We ran r²SCAN on InAl2As3 [Cmc21] and found that its modulus of rigidity is 38 GPa and its Young's modulus (Y) is 97 GPa. We ran r²SCAN on Nb3MoPdHg3C2 [P-3m1] and found that its modulus of rigidity is 62 GPa and its Young's modulus (Y) is 164 GPa.